At the r2SCAN molecular dynamics level, the recoil ejection of F from the surface of F-modified Cl-Si(111) (originally one Cl on each top Si, 7.8 F/nm² in place of Cl) (PKA: outermost F with 1 F–Si bond to the surface, E_PKA = 6.741 eV, direction: outward normal, cell: 1.15 nm², temperature: 0 K, one trajectory) shows a net potential-energy increase ΔE_p after 6.85 fs of 1.76 eV, a net potential-energy increase ΔE_p after 15.34 fs of 3.55 eV, a net potential-energy increase ΔE_p after 26.68 fs of 4.78 eV, a net potential-energy increase ΔE_p after 39.22 fs of 5.50 eV and a net potential-energy increase ΔE_p after 58.15 fs of 5.93 eV.
At the r2SCAN molecular dynamics level, the recoil ejection of Hf from the surface of reconstructed bare monoclinic HfO2(001) (one run with a 41.04 eV kick on the Hf atom 0.92 Å under the highest atom, 5-fold Hf-O bonded to the surface, 50° from the outward normal at a random open azimuth, 1.06 nm² surface cell at 0 K) (remark: may be off, as the trajectory didn't conserve energy well) shows a net potential-energy increase ΔE_p after 113.46 fs of 16.35 eV, a net potential-energy increase ΔE_p after 140.83 fs of 17.95 eV, a net potential-energy increase ΔE_p after 188.01 fs of 18.53 eV and a net potential-energy increase ΔE_p after 240.77 fs of 19.94 eV.
At the r2SCAN molecular dynamics level, the recoil ejection of Cl from the surface of clean Mo(100) + 5.1 Cl/nm² (4.962 eV Cl recoil perpendicular to and away from the surface, outermost site, 2 Cl–Mo surface bonds, cell area 0.79 nm², 0 K, one run) shows a net potential-energy increase ΔE_p after 10.16 fs of 0.76 eV, a net potential-energy increase ΔE_p after 22.25 fs of 1.93 eV, a net potential-energy increase ΔE_p after 36.76 fs of 2.88 eV, a net potential-energy increase ΔE_p after 51.25 fs of 3.45 eV and a net potential-energy increase ΔE_p after 71.91 fs of 3.86 eV.
According to r2SCAN molecular dynamics, one impact of a neutral 50 eV Ar atom on hydroxylated α-cristobalite SiO2(101) surface (4.9 ≡Si–OH per nm²) with HCl added at 4.9 per nm² (normal incidence, aimed 0.1 Å from the highest Si atom, on a line passing 1.42 Å from Cl 2.3 Å above the top and 0.07 Å from H 0.8 Å above the top, slab at 0 K, depth measured below the host's highest atom, negative above it) (remark: one trajectory, not a mean) has a net potential-energy increase ΔE_p after 0.8 fs of 0.00 eV, a net potential-energy increase ΔE_p after 5 fs of 0.09 eV, a net potential-energy increase ΔE_p after 9.2 fs of 0.82 eV, a net potential-energy increase ΔE_p after 13.4 fs of 3.93 eV, a net potential-energy increase ΔE_p after 17.7 fs of 8.86 eV and a net potential-energy increase ΔE_p after 22.4 fs of 6.83 eV.